First-principles data

Task: estimate the r2SCAN with half a core hole result for an O atom (of a hydroxyl; neighbours In at 2.18 Å (which has 5 O), In at 2.20 Å (6 O), In at 2.25 Å (5 O); H at 0.972 Å; 0.97 Å from the defect) at interstitial H (charge +1; as a hydroxyl; nearest metals In at 2.6 Å, In at 2.6 Å, In at 2.7 Å, In at 3.1 Å and In at 3.3 Å) in amorphous In2O3 (1 eV broadening, energy scale calibrated to ZnO's measured peak) (remark: not checked against measurements; a learned potential made the glass).
Answer: absolute height of the 1st of 2 peaks in the oxygen K-edge absorption spectrum 1.24 Mb and maximum cross-section σ_max of O K-edge absorption peak 2 of 2 0.41 Mb